Ti9Zn3CN2 [P-3m1] / HISS (remark: doubtful: it includes the strain energy of another functional's geometry) / alloy formation enthalpy from the Pm3̄m parent compounds Ti₃ZnN and Ti₃ZnC -1.085 meV per atom